Within DFT-LDA, a Zr(Bi) center in nickel platinum bismuth oxide NiPtBi2O8 (P2/m, #10) (substitution level 1/4) (remark: doubtful: it includes the strain energy of another functional's geometry) is found to have a substitution energy of -8.01 eV.
A Cd(Ag) center in intermetallic MgLaAg2 (P63/mmc, #194) (substitution level 1/16) was studied in WC (remark: doubtful: it includes the strain energy of another functional's geometry), where its substitution energy equals 0.02 eV.
P substituting for C in Hf4TiC2N3 (Immm) (1 in 6) was studied in r2SCAN meta-GGA, where its substitution energy equals 1.91 eV.
Within r²SCAN+rVV10, a Fe(Mn) center in strontium manganese phosphide SrMnP (P4/nmm, #129) (substitution level 1/8) (remark: doubtful: the cells may be in different spin or electronic states, so their differences needn't come from the stated change) is found to have a substitution energy of 0.11 eV.
Within r²SCAN+D3(BJ)-ATM, an As(S) center in Rb2TaSCl5 (I4mm, #107) (substitution level 1/4) is found to have a substitution energy of 3.42 eV.
A S(O) center in delafossite copper indium oxide (substitution level 1/14) was studied in DFT-LDA (remark: doubtful: it includes the strain energy of another functional's geometry), where its substitution energy equals 2.41 eV.
A Be(Mg) center in ordered Mg0.4Cd0.6S0.2Te0.8 (Cm, #8) (substitution level 1/6) was studied in HSE06 hybrid DFT (remark: doubtful: it includes the strain energy of another functional's geometry), where its substitution energy equals 1.33 eV.
Within SevenNet-l3i5 (machine-learned potential), a Co(Mn) center in manganese iridium nitride Mn2IrN (P-6m2, #187) (substitution level 1/18) is found to have a substitution energy of -0.07 eV.
Within r2SCAN meta-GGA, a Sn(Mg) center (next to 3 Ga, 2 Mg and 3 Zn) in intermetallic Mg10Zn3Ga3 (P-62m, #189) (substitution level 1/20) (remark: doubtful) is found to have a substitution energy of 0.51 eV.
Ta substituting for Y in LaY2In9 (P4/mmm) (1 in 4) was studied in r²SCAN+SOC (remark: doubtful: it includes the strain energy of another functional's geometry), where its substitution energy equals 3.42 eV.
Pb substituting for Sb in BaSbAs2 (C2/m) (1 in 8) was studied in PET-MAD-S 1.6 (machine-learned potential), where its substitution energy equals 0.16 eV.
Within PET-MAD-S 1.6 (machine-learned potential), an Ag(Zn) center (9-fold site) in intermetallic LaRh2Zn5 (Immm, #71) (substitution level 1/20) is found to have a substitution energy of 0.54 eV.
Within DFT (PBEsol), a Ti(Zr) center in scheelite-type zirconium orthosilicate (substitution level 1/4) is found to have a substitution energy of 2.23 eV.
A Si(P) center in BaYP2O8 (P-3m1, #164) (substitution level 1/6) was studied in r2SCAN meta-GGA, where its substitution energy equals 2.10 eV.
Within HSE06 hybrid DFT, a Se(W) center in triclinic copper(II) tungstate (substitution level 1/4) (remark: not the ground state) is found to have a substitution energy of 7.37 eV.
A Rh(Pb) center in galena (lead sulphide) (Fm-3m, #225) (substitution level 1/16) was studied in WC (remark: doubtful: it includes the strain energy of another functional's geometry), where its substitution energy equals 2.44 eV.
A Se(As) center (site 3 of 4) in ordered In0.2Al0.8P0.2As0.8 (R3m, #160) (substitution level 1/16) was studied in PET-OMat-S (machine-learned potential), where its substitution energy equals -0.18 eV.
Within HSE06 hybrid DFT, a Zn(Al) center in calcium aluminum selenide CaAl2Se4 (Cccm, #66) (substitution level 1/12) is found to have a substitution energy of 2.45 eV.
Within HSE06 hybrid DFT, vanadium incorporated on the Nb sublattice (site 1 of 3) in ordered Ta2.5Nb1.5CN (P3m1, #156) (substitution level 1/12) (remark: doubtful: it includes the strain energy of another functional's geometry) is found to have a substitution energy of 0.44 eV.
Within HSE06 hybrid DFT, a Hf(In) center (6-fold site) in intermetallic Pt2In3 (P-3m1, #164) (substitution level 1/18) (remark: doubtful: it includes the strain energy of another functional's geometry) is found to have a substitution energy of -0.70 eV.
Within optPBE-vdW, Mg substituting for Zn in CaPtZnAl2 (I4mm) (1 in 9) (remark: doubtful: it includes the strain energy of another functional's geometry) is found to have a substitution energy of 0.67 eV.
Bi substituting for Hf in HfCl2Br2 (P2/c) (1 in 6) was studied in r²SCAN+D3(BJ), where its substitution energy equals 5.90 eV.
A Cd(Ti) center in barium titanium oxide (Amm2, #38) (substitution level 1/8) was studied in DFT (PBEsol) (remark: doubtful), where its substitution energy equals 9.48 eV.
An Ag(V) center in high-pressure δ-vanadia (substitution level 1/8) was studied in r²SCAN+SOC, where its substitution energy equals 11.20 eV.